Simulation summary

amorphous ternary oxide containing indium and gallium in a mole ratio of 2 to 1, O atom (bonded to 3 In and 1 Ga; 3.28 Å from the defect) at interstitial H (charge -1; as a hydroxyl; nearest metals Ga at 2.4 Å, In at 2.5 Å, Ga at 2.6 Å, In at 2.6 Å and In at 2.7 Å) by HSE06 on r2SCAN geometries (remark: such values missed their lab check; a learned potential made the glass; metals trap two of the electrons, and in HSE06 such forms are almost never as stable as charge +1) → C_Q (e²qQ/h) of ¹⁷O -3.93 MHz
In-Ga-Zn oxide (amorphous, 1:2:1 metal atomic ratio), O atom (of a hydroxyl; neighbours In at 2.21 Å (which has 6 O), In at 2.25 Å (5 O); H at 0.977 Å; 0.98 Å from the defect) at interstitial H (charge +1; as a hydroxyl; nearest metals Ga at 2.4 Å, In at 2.6 Å, In at 2.7 Å, In at 2.9 Å and In at 3.0 Å) by r2SCAN (remark: such values missed their lab check; a learned potential made the glass; the sign means little, as η is near 1) → C_Q (e²qQ/h) of ¹⁷O 6.10 MHz, electric field gradient asymmetry parameter 0.84
low-density amorphous InGaZnO4 (5.24 g/cm³), O atom (bonded to 1 Ga and 2 Zn; 3.39 Å from the defect) at an O vacancy holding one H (charge +1; as H on metal; the missing O was bonded to 2 Ga and 1 Zn; nearest metals Ga at 1.8 Å, Ga at 1.9 Å, Zn at 2.6 Å, Zn at 3.0 Å and Zn at 3.2 Å) by r2SCAN (remark: such values missed their lab check; a learned potential made the glass) → C_Q (e²qQ/h) of ¹⁷O 4.81 MHz, electric field gradient asymmetry parameter 0.34
In-Ga-Zn oxide (amorphous, 3:1:2 metal atomic ratio), O atom (bonded to 2 In, 1 Ga and 1 Zn; 3.03 Å from the defect) at an O vacancy holding two H (charge +2; as one H on metal and a hydroxyl; the missing O was bonded to 1 In, 1 Ga and 2 Zn; nearest metals Zn at 1.7 Å, Ga at 2.0 Å, Zn at 2.1 Å, In at 3.0 Å and Ga at 3.4 Å) by r2SCAN (remark: such values missed their lab check; a learned potential made the glass; includes a lasting rearrangement of the glass) → C_Q (e²qQ/h) of ¹⁷O 3.73 MHz, electric field gradient asymmetry parameter 0.81
In-Ga-Zn oxide (amorphous, 2:1:1 metal atomic ratio), O atom (bonded to 1 In, 1 Ga and 1 Zn; 3.28 Å from the defect) at an O vacancy holding two H (charge +2; as one H on metal and a hydroxyl; the missing O was bonded to 3 In and 1 Zn; nearest metals Zn at 1.8 Å, In at 2.1 Å, In at 2.4 Å, In at 2.4 Å and Ga at 3.8 Å) by LAK on r2SCAN geometries (remark: such values missed their lab check; a learned potential made the glass) → C_Q (e²qQ/h) of ¹⁷O 4.31 MHz
amorphous ternary oxide containing indium and gallium in a mole ratio of 1 to 2, O atom (bonded to 3 Ga; 2.73 Å from the defect) at an O vacancy holding one H (charge +1; as H on metal; the missing O was bonded to 4 Ga; nearest metals Ga at 1.8 Å, Ga at 2.0 Å, Ga at 2.2 Å, Ga at 2.2 Å and Ga at 3.3 Å) by HSE06 on r2SCAN geometries (remark: such values missed their lab check; a learned potential made the glass) → C_Q (e²qQ/h) of ¹⁷O 6.98 MHz
amorphous Ga2O3, O atom (bonded to 3 Ga at 1.82 to 1.96 Å), defect-free, quenched sample 3 by r2SCAN (remark: such values missed their lab check; a learned potential made the glass) → C_Q (e²qQ/h) of ¹⁷O 4.92 MHz, electric field gradient asymmetry parameter 0.54
amorphous ternary oxide containing gallium and zinc in a mole ratio of 1 to 2, O atom (bonded to 2 Ga and 1 Zn; 2.66 Å from the defect) at interstitial H (charge -1; as H on metal; nearest metals Ga at 1.6 Å, Zn at 1.8 Å, Zn at 2.8 Å, Ga at 2.9 Å and Ga at 2.9 Å) by r2SCAN (remark: such values missed their lab check; a learned potential made the glass; usually not the lowest form at this charge) → C_Q (e²qQ/h) of ¹⁷O 5.57 MHz, electric field gradient asymmetry parameter 0.19